BaSr3Ag4 in Im-3m
functional: DFT (r2SCAN)
Drude plasma energy ħΩ_p: 4.70 eV
rms Fermi velocity ⟨v_F²⟩^(1/2): 5.77 ×10⁵ m/s
interconnect figure of merit ρλ: 13.4 ×10⁻¹⁶ Ω m²

TbFe6Sn6 in Cmcm
functional: DFT (r2SCAN)
Drude plasma energy ħΩ_p: 1.82 eV
rms Fermi velocity ⟨v_F²⟩^(1/2): 2.47 ×10⁵ m/s
interconnect figure of merit ρλ: 39.4 ×10⁻¹⁶ Ω m²
minimum plasma energy ħω_p: 1.71 eV
maximum plasma frequency: 1.90 eV
ρλ product along the best axis: 38.2 ×10⁻¹⁶ Ω m²

MoMnGaC in P-6m2
functional: DFT (r2SCAN)
Drude plasma energy ħΩ_p: 2.84 eV
rms Fermi velocity ⟨v_F²⟩^(1/2): 2.63 ×10⁵ m/s
interconnect figure of merit ρλ: 18.6 ×10⁻¹⁶ Ω m²
minimum plasma energy ħω_p: 2.31 eV
maximum plasma frequency: 3.08 eV
ρλ product along the best axis: 16.6 ×10⁻¹⁶ Ω m²

Sc6Cu5Ag in Cmmm, No. 65
functional: DFT (r2SCAN)
Drude plasma energy ħΩ_p: 4.85 eV
rms Fermi velocity ⟨v_F²⟩^(1/2): 4.97 ×10⁵ m/s
interconnect figure of merit ρλ: 10.9 ×10⁻¹⁶ Ω m²
minimum plasma energy ħω_p: 4.78 eV
maximum plasma frequency: 4.98 eV
ρλ product along the best axis: 10.5 ×10⁻¹⁶ Ω m²

ZrTe2 in P63mc, No. 186
functional: r2SCAN+rVV10
Drude plasma energy ħΩ_p: 1.48 eV
rms Fermi velocity ⟨v_F²⟩^(1/2): 3.30 ×10⁵ m/s
interconnect figure of merit ρλ: 87.5 ×10⁻¹⁶ Ω m²
minimum plasma energy ħω_p: 0.33 eV
maximum plasma frequency: 1.80 eV
ρλ product along the best axis: 59.6 ×10⁻¹⁶ Ω m²

Ti8AlGe2 in C2/m
functional: DFT (r2SCAN)
Drude plasma energy ħΩ_p: 1.61 eV
rms Fermi velocity ⟨v_F²⟩^(1/2): 1.69 ×10⁵ m/s
interconnect figure of merit ρλ: 34.7 ×10⁻¹⁶ Ω m²
minimum plasma energy ħω_p: 1.42 eV
maximum plasma frequency: 1.76 eV
ρλ product along the best axis: 30.3 ×10⁻¹⁶ Ω m²

IrSn2 in Cmce, No. 64
functional: DFT (r2SCAN)
Drude plasma energy ħΩ_p: 4.02 eV
rms Fermi velocity ⟨v_F²⟩^(1/2): 6.64 ×10⁵ m/s
interconnect figure of merit ρλ: 22.3 ×10⁻¹⁶ Ω m²
minimum plasma energy ħω_p: 2.07 eV
maximum plasma frequency: 4.73 eV
ρλ product along the best axis: 16.8 ×10⁻¹⁶ Ω m²

YHfP2 in R-3m, No. 166
functional: DFT (r2SCAN)
Drude plasma energy ħΩ_p: 5.24 eV
rms Fermi velocity ⟨v_F²⟩^(1/2): 7.82 ×10⁵ m/s
interconnect figure of merit ρλ: 14.7 ×10⁻¹⁶ Ω m²
minimum plasma energy ħω_p: 5.15 eV
maximum plasma frequency: 5.28 eV
ρλ product along the best axis: 14.5 ×10⁻¹⁶ Ω m²

TlCu2MnS4 in I-42m, No. 121
functional: DFT (r2SCAN)
Drude plasma energy ħΩ_p: 2.35 eV
rms Fermi velocity ⟨v_F²⟩^(1/2): 3.36 ×10⁵ m/s
interconnect figure of merit ρλ: 33.0 ×10⁻¹⁶ Ω m²
minimum plasma energy ħω_p: 2.23 eV
maximum plasma frequency: 2.58 eV
ρλ product along the best axis: 28.0 ×10⁻¹⁶ Ω m²

La8P3OS4 in R-3m, No. 166
functional: r2SCAN+rVV10
Drude plasma energy ħΩ_p: 3.53 eV
rms Fermi velocity ⟨v_F²⟩^(1/2): 5.38 ×10⁵ m/s
interconnect figure of merit ρλ: 22.6 ×10⁻¹⁶ Ω m²
minimum plasma energy ħω_p: 3.32 eV
maximum plasma frequency: 3.63 eV
ρλ product along the best axis: 21.8 ×10⁻¹⁶ Ω m²

CaFe6Ge6 in P6/mmm
functional: DFT (r2SCAN)
Drude plasma energy ħΩ_p: 1.81 eV
rms Fermi velocity ⟨v_F²⟩^(1/2): 2.66 ×10⁵ m/s
interconnect figure of merit ρλ: 41.7 ×10⁻¹⁶ Ω m²
minimum plasma energy ħω_p: 1.63 eV
maximum plasma frequency: 1.89 eV
ρλ product along the best axis: 39.6 ×10⁻¹⁶ Ω m²

CaPd6Zn5 in Cmmm, No. 65
functional: DFT (r2SCAN)
Drude plasma energy ħΩ_p: 5.56 eV
rms Fermi velocity ⟨v_F²⟩^(1/2): 8.79 ×10⁵ m/s
interconnect figure of merit ρλ: 14.7 ×10⁻¹⁶ Ω m²
minimum plasma energy ħω_p: 4.64 eV
maximum plasma frequency: 6.76 eV
ρλ product along the best axis: 10.3 ×10⁻¹⁶ Ω m²